{"formula": "amorphous HfO2 surface bearing 6.7 OH groups per nm²", "case": "reaction O-H* + Hf(MeCp)2Me(OMe) → O-Hf(MeCp)2(OMe)* + CH4 (Hf(MeCp)2Me(OMe) = methoxo(methyl)bis(methylcyclopentadienyl)hafnium) at a full inhibitor layer of butanethiol (bound by BuSH + OH* → C4H9S* + H2O; 3.3 per nm²), less one molecule per cell,, lateral cell area 1.19 nm², under 10 Pa of gas", "xc": "transition-state theory on r²SCAN+rVV10", "remark": "not checked against measurements; one patch of a glass that a learned potential made; with estimated vibrations", "log10 of the frequency factor for reaction of the adsorbed molecule in s⁻¹ at 250 °C": 9.5, "log k (base 10, k in s⁻¹) for the surface reaction from the adsorbed state at 250 °C": 5.2}
{"formula": "bare tungsten(110)", "case": "reaction Mo(CO)6 → Mo(CO)5* + CO* at a full inhibitor layer of bis(dimethylamino)dimethylsilane (bound by SiMe2(NMe2)2 → SiC4H12N* + C2H6N*; 1.3 per nm²), less one molecule per cell,, lateral cell area 1.48 nm², under 10 Pa of gas", "xc": "transition-state theory on r²SCAN+rVV10", "remark": "not checked against measurements; an unconfirmed saddle; with estimated vibrations", "log10 of the frequency factor for reaction of the adsorbed molecule in s⁻¹ at 250 °C": 13.1, "log k (base 10, k in s⁻¹) for the surface reaction from the adsorbed state at 250 °C": 12.6}
{"formula": "amorphous TiO2 surface bearing 4.1 OH groups per nm²", "case": "reaction Hf(MeCp)2Me2 → Hf(MeCp)2Me* + Me* (Hf(MeCp)2Me2 = dimethylbis(methylcyclopentadienyl)hafnium), lateral cell area 1.46 nm², under 10 Pa of gas", "xc": "transition-state theory on r²SCAN+rVV10", "remark": "this method missed its lab check on sticking probabilities; a lower path may exist; one patch of a glass that a learned potential made; the saddle may be that of another motion; with estimated vibrations", "log10 of the frequency factor for reaction of the adsorbed molecule in s⁻¹ at 250 °C": 11.8, "log k (base 10, k in s⁻¹) for the surface reaction from the adsorbed state at 250 °C": 5.1}
{"formula": "amorphous SiO2 surface bearing 4.1 OH groups per nm²", "case": "reaction [C2H2N3]* + Hf(NMe2)4 → NMe2* + [C2H2N3]Hf(NMe2)3 (Hf(NMe2)4 = tetrakis(dimethylamido)hafnium) at a full inhibitor layer of 1,2,4-triazole (bound by triazole + OH* → C2H2N3* + H2O; 3.4 per nm²), less one molecule per cell,, lateral cell area 1.45 nm², under 10 Pa of gas", "xc": "transition-state theory on r²SCAN+rVV10", "remark": "not checked against measurements; one patch of a glass that a learned potential made; the slab has a lower form; with estimated vibrations", "log10 of the frequency factor for reaction of the adsorbed molecule in s⁻¹ at 250 °C": 13.1, "log k (base 10, k in s⁻¹) for the surface reaction from the adsorbed state at 250 °C": 8.7}
{"formula": "bare (100) face of TiN", "case": "reaction [C4H9S]* + Mo(MeCp)(CO)2(NO) → [C4H9S]Mo(MeCp)(CO)(NO)* + CO (Mo(MeCp)(CO)2(NO) = dicarbonyl(methylcyclopentadienyl)(nitrosyl)molybdenum) at a full inhibitor layer of butanethiol (bound by BuSH → C4H9S* + ½ H2; 5.6 per nm²), less one molecule per cell,, lateral cell area 1.78 nm², under 10 Pa of gas", "xc": "transition-state theory on r²SCAN+rVV10", "remark": "not checked against measurements; an unconfirmed saddle; other bonds change too; the reference layer relaxed to a lower form; with estimated vibrations", "log10 of the frequency factor for reaction of the adsorbed molecule in s⁻¹ at 250 °C": 10.5, "log k (base 10, k in s⁻¹) for the surface reaction from the adsorbed state at 250 °C": -11.0}
{"formula": "bare ruthenium(0001)", "case": "reaction Hf(NMe2)4 → Hf(NMe2)3* + NMe2* (Hf(NMe2)4 = tetrakis(dimethylamido)hafnium) at a full inhibitor layer of trimethoxy(propyl)silane (bound by Si(nPr)(OMe)3 → SiC6H15O3* + ½ H2; 1.9 per nm²), lateral cell area 1.57 nm², under 10 Pa of gas", "xc": "transition-state theory on r²SCAN+rVV10", "remark": "not checked against measurements; from a constrained structure, not a true saddle; with estimated vibrations", "log10 of the frequency factor for reaction of the adsorbed molecule in s⁻¹ at 250 °C": 8.6, "log k (base 10, k in s⁻¹) for the surface reaction from the adsorbed state at 250 °C": -15.7}
{"formula": "β-Si3N4(0001) with 6.0 OH and 6.0 NH per nm², carrying the product of O-H* + MoOF4 → O-MoOF3* + HF", "case": "reaction MoOF3* + H2 → MoHF3(OH)*, lateral cell area 1.50 nm², under 10 Pa of gas", "xc": "transition-state theory on r²SCAN+rVV10", "remark": "not checked against measurements; the precursor's own reaction is doubtful; the slab has a lower form; with estimated vibrations", "log10 of the frequency factor for reaction of the adsorbed molecule in s⁻¹ at 250 °C": 10.8, "log k (base 10, k in s⁻¹) for the surface reaction from the adsorbed state at 250 °C": -10.5}
{"formula": "bare molybdenum(110)", "case": "reaction [C5H7O2]* + Ru(EtCp)2 → EtCp* + [C5H7O2]Ru(EtCp)* (Ru(EtCp)2 = bis(ethylcyclopentadienyl)ruthenium) at a full inhibitor layer of acetylacetone (enol) (bound by Hacac → C5H7O2* + ½ H2; 3.3 per nm²), less one molecule per cell,, lateral cell area 1.54 nm², under 10 Pa of gas", "xc": "transition-state theory on r²SCAN+rVV10", "remark": "not checked against measurements; from a constrained structure, not a true saddle; the reference layer relaxed to a lower form; with estimated vibrations", "log10 of the frequency factor for reaction of the adsorbed molecule in s⁻¹ at 250 °C": 12.9, "log k (base 10, k in s⁻¹) for the surface reaction from the adsorbed state at 250 °C": -33.4}
{"formula": "bare copper(111)", "case": "reaction Hf(NMe2)4 → Hf(NMe2)3* + NMe2* (Hf(NMe2)4 = tetrakis(dimethylamido)hafnium) at a full inhibitor layer of ethanol (bound by EtOH → C2H5O* + ½ H2; 4.7 per nm²), less one molecule per cell,, lateral cell area 1.48 nm², under 10 Pa of gas", "xc": "transition-state theory on r²SCAN+rVV10", "remark": "not checked against measurements; an unconfirmed saddle; the inhibitors move aside, over an unknown barrier; with estimated vibrations", "log10 of the frequency factor for reaction of the adsorbed molecule in s⁻¹ at 250 °C": 13.1, "log k (base 10, k in s⁻¹) for the surface reaction from the adsorbed state at 250 °C": 4.4}
{"formula": "amorphous Al2O3 surface bearing 7.2 OH groups per nm²", "case": "reaction Mo(NMe2)4 → Mo(NMe2)3* + NMe2* (with one of the surface's OH pulled off it and onto the Mo in the product's settled form, so that the unit has no bond to the surface; Mo(NMe2)4 = tetrakis(dimethylamido)molybdenum), lateral cell area 1.11 nm², under 10 Pa of gas", "xc": "transition-state theory on r²SCAN+rVV10", "remark": "this method missed its lab check on sticking probabilities; a higher saddle may lie on the way; a lower, reacted state exists; a structure isn't fully relaxed; crowded by its periodic images; one patch of a glass that a learned potential made; other bonds change too; the slab has a lower form; with estimated vibrations", "log10 of the frequency factor for reaction of the adsorbed molecule in s⁻¹ at 250 °C": 12.6, "log k (base 10, k in s⁻¹) for the surface reaction from the adsorbed state at 250 °C": -0.9}